DFT results

GGA-PBEsol run on Co3CuAl2 [Cm, No. 8] finished: D_calc = 7.103 g/cm3, mean NN distance = 2.403 Å, a-axis lattice constant = 9.130 Å, lattice parameter b = 2.869 Å, unit-cell parameter c = 5.449 Å, β (conventional cell) = 105.4 deg
HSE run on Ru2Co3PtAl6 [P4/mmm] finished: magnetic moment = 0.3 Bohr magnetons per atom